DFT results

compound; system; theory; work function [eV]
D019 Mg₀.₇₅Cd₀.₂₅; (101̄1) surface, slab thickness = 11.0 Å; LDA; 3.99